[r2SCAN+rVV10 shifted to the HSE06 gap] C12H32Au2Cl8N2O6 in P-1: principal refractive index at 589 nm (19° from a) = 1.61, refractive index n at 4° from [010] (λ = 589 nm) = 1.85, index of refraction at 589 nm for light polarized 31° from the c-axis = 1.87
[r2SCAN+rVV10 shifted to the HSE06 gap] C32H30Cl4N4O4 in P-1: refractive index n at 34° from [010] (λ = 589 nm) = 1.65, principal refractive index at 589 nm (32° from a) = 1.79, index of refraction at 589 nm for light polarized 7° from the c-axis = 1.83
[r2SCAN+rVV10 shifted to the HSE06 gap] RbCuMgTe2 in Cmme: index of refraction for a-polarized light (589 nm) = 2.38, refractive index along the b axis at 589 nm = 2.42, real part of the refractive index for E ∥ c at 589 nm = 2.42
[r2SCAN+U shifted to the HSE06 gap] InCrTaO6 in P42nm: refractive index at 589 nm (E ⊥ c) = 2.85, real part of the refractive index for E ∥ c at 589 nm = 2.60
[r2SCAN+U shifted to the HSE06 gap] SrFeF5 in P21/c: real part of the refractive index for E ∥ c at 589 nm = 1.47, index of refraction for 589 nm light polarized perpendicular to the bc-plane = 1.49, refractive index along the b axis at 589 nm = 1.49
[r2SCAN shifted to the HSE06 gap] ScSi4B18C in C2/m: index of refraction at 589 nm for light polarized 26° from the c-axis = 3.66, refractive index along the b axis at 589 nm = 3.80, principal refractive index at 589 nm (41° from a) = 3.81
[r2SCAN shifted to the HSE06 gap] Ba3WN4 in Pmn21: index of refraction for a-polarized light (589 nm) = 2.42, refractive index along the b axis at 589 nm = 2.44, real part of the refractive index for E ∥ c at 589 nm = 2.40
[r2SCAN+rVV10 shifted to the HSE06 gap] KSrBeCl5 in C2/c: principal refractive index at 589 nm (10° from a) = 1.61, index of refraction at 589 nm for light polarized 13° from the c-axis = 1.62, refractive index along the b axis at 589 nm = 1.63
[r2SCAN+U shifted to the HSE06 gap] BaGdFe2O5 in Pmma: index of refraction for a-polarized light (589 nm) = 2.34, refractive index along the b axis at 589 nm = 2.30, real part of the refractive index for E ∥ c at 589 nm = 2.26
[r2SCAN+rVV10 shifted to the HSE06 gap] PbSe in P63mc: refractive index at 589 nm (E ⊥ c) = 4.66, real part of the refractive index for E ∥ c at 589 nm = 5.24 [expt.: PbSe (Fm-3m): refractive index 4.7 (at 10600 nm, 298 K), refractive index 4.59 (at 3000 nm, average of several specimens, reflection)]
[r2SCAN+U shifted to the HSE06 gap] Mn2Fe3Cr(PO4)6 in P1: index of refraction at 589 nm for light polarized 63° from the c-axis = 1.85, principal refractive index at 589 nm (18° from a) = 2.07, index of refraction at 589 nm for light polarized 27° from the c-axis = 2.68
[r2SCAN+rVV10 shifted to the HSE06 gap] C8H17NSSi in P-1: index of refraction at 589 nm for light polarized 46° from the c-axis = 1.63, refractive index n at 46° from [010] (λ = 589 nm) = 1.73, refractive index n at 52° from [010] (λ = 589 nm) = 1.80
[r2SCAN+rVV10 shifted to the HSE06 gap] GaC4N2H4I3 in P-1: refractive index n at 23° from [010] (λ = 589 nm) = 1.88, principal refractive index at 589 nm (44° from a) = 1.92, index of refraction at 589 nm for light polarized 33° from the c-axis = 2.10
[r2SCAN shifted to the HSE06 gap] Pb4GaSb3O13 in R3m: refractive index at 589 nm (E ⊥ c) = 2.30, real part of the refractive index for E ∥ c at 589 nm = 2.32
[r2SCAN+U+rVV10 shifted to the HSE06 gap] RbCo2ScBr8 in C2/m: refractive index along the b axis at 589 nm = 1.90, principal refractive index at 589 nm (42° from a) = 1.91, index of refraction at 589 nm for light polarized 33° from the c-axis = 1.94
[r2SCAN+rVV10 shifted to the HSE06 gap] K2Pa2NpSe6 in C2/m: index of refraction at 589 nm for light polarized 28° from the c-axis = 2.26, principal refractive index at 589 nm (11° from a) = 2.58, refractive index along the b axis at 589 nm = 2.78